Calculated properties

r2SCAN on r2SCAN+rVV10 geometries predicts that an N atom (bonded to 2 C, and to Zn of the surface) of intact adsorbed pyridine on bare zinc-blende ZnS(110) (surface coverage 0.82 nm⁻²) has a ground-state q_Bader(N) of -1.35 e.

r2SCAN on r2SCAN+rVV10 geometries gives an N atom (in C8H21N2Si; bonded to H, C and Si) of reacted SiH2(NHtBu)2 (split into C8H21N2Si (on Si) and H (on Si)) on bare Si(100) in the p(2×2) buckled-dimer reconstruction (surface coverage 0.42 nm⁻²) (remark: other products may be lower) a ground-state q_Bader(N) of -1.59 e, a net Bader charge of the core-ionized nitrogen atom, core-hole charge included of -1.39 e and a ΔN_Bader of the adsorbate (core-hole state minus ground state, overestimates charge transfer) of 0.45.

r2SCAN on r2SCAN+rVV10 geometries predicts that an N atom (in C8H23HfN4; bonded to 2 C and Hf, and to C of the surface) of reacted Hf(NMe2)4 (split into C8H23HfN4 (on C) and H (on C)) on bare diamond(100), with symmetric dimers (2×1) (coverage 0.99 per nm²) (remark: other products may be lower) has a ground-state q_Bader(N) of -1.10 e, a net Bader charge of the core-ionized nitrogen atom, core-hole charge included of -1.11 e and a ΔN_Bader of the adsorbate (core-hole state minus ground state, overestimates charge transfer) of 0.48.

r2SCAN on r2SCAN+rVV10 geometries gives an N atom (in C2H6N; bonded to 2 C, and to Ga of the surface) of the adsorbed product of the step Hf(NMe2)3* → Hf(NMe2)2* + NMe2* (earlier: Hf(NMe2)4 dissociates at its bond to NMe2) on bare non-crystalline InGaZnO₄ (surface coverage 0.86 nm⁻²) (remark: one small patch, and a learned potential made the glass; the product may have lower forms) a ground-state q_Bader(N) of -1.26 e, a net Bader charge of the core-ionized nitrogen atom, core-hole charge included of -1.18 e and a ΔN_Bader of the adsorbate (core-hole state minus ground state, overestimates charge transfer) of 0.29.

r2SCAN on r2SCAN+rVV10 geometries predicts that an N atom (in FN; bonded to F, and to As and Ga of the surface) of reacted NF3 (split into FN (on As and Ga) and 2 × F (on Ga)) on pristine GaAs(110) (surface coverage 0.74 nm⁻²) (remark: other products may be lower; less sure, as electrons probably drifted into a level that the hole pulls down) has a net Bader charge of the core-ionized nitrogen atom, core-hole charge included of -0.60 e and a ΔN_Bader of the adsorbate (core-hole state minus ground state, overestimates charge transfer) of 0.83.

r2SCAN on r2SCAN+rVV10 geometries predicts that an N atom (bonded to 2 Si and 2 Ti of the surface) of reacted Co(CO)3(NO) (split into C3CoO3 (on Si and Ti), N (on Si and Ti) and O (on Si and Ti)) on clean (001) face of TiSi₂ in the C54 structure (surface coverage 0.64 nm⁻²) (remark: the thin slab distorts; the surface is metastable, as it has a lower form; other products may be lower) has a ground-state q_Bader(N) of -2.11 e, a net Bader charge of the core-ionized nitrogen atom, core-hole charge included of -1.70 e and a ΔN_Bader of the adsorbate (core-hole state minus ground state, overestimates charge transfer) of 0.61.

r²SCAN gives Al on Ga's site next to Si on Ga's site in wurtzite GaN (P63mc) (charge +1) a q_Bader(N) for one atom 3.3 Å from the defect center of -1.80 e, a q_Bader(Ga) for one atom 3.5 Å from the defect center of 1.62 e and a Ga Bader charge averaged over 2 atoms located 4.2 Å from the center of the defect of 1.62 e.

r²SCAN gives Al-site Sc next to Al-site Hf in AlN (defect charge of +1) a q_Bader(N) for one atom 1.3 Å from the defect center of -2.04 e, a q_Bader(N) for one atom 2.0 Å from the defect center of -2.25 e, a N Bader charge averaged over 2 atoms located 2.6 Å from the center of the defect of -2.19 e, a q_Bader(Al) for one atom 2.7 Å from the defect center of 2.40 e, a q_Bader(Al) for one atom 2.8 Å from the defect center of 2.40 e and a N Bader charge averaged over 2 atoms located 3.1 Å from the center of the defect of -2.24 e.